{"formula": "A15 InNb3", "case": "substitutional Mn on the Nb site (Mn_Nb), 1 in every 24 substituted", "xc": "r2SCAN", "electronic density of states near the Fermi level (within about 0.4 eV) [states/eV per atom]": 1.062, "spin polarization near EF [%]": -4.37, "net spin magnetization integrated over the cell [μ_B]": 4.264, "maximum local spin moment [μ_B]": 3.961}
{"formula": "manganese copper sulfide MnCu4S5", "sg": "I-4, tetragonal", "case": "(100) surface, 8.1 Å thick film", "xc": "HSE06", "theoretical band-gap energy [eV]": 0.00}
{"formula": "Na3Ca2TaO6", "sg": "Fddd", "case": "Cl substituting for O (site 1 of 2), 1 in 12", "xc": "PBEsol", "remark": "doubtful: the moment doesn't fit the electron count, so bands are partly filled on this k-mesh", "net spin magnetization integrated over the cell [μ_B]": 0.849, "maximum local spin moment [μ_B]": 0.254}
{"formula": "V5Cr intermetallic", "sg": "Cmmm, orthorhombic", "xc": "r2SCAN", "electronic density of states near the Fermi level (within about 0.2 eV) [states/eV per atom]": 1.327}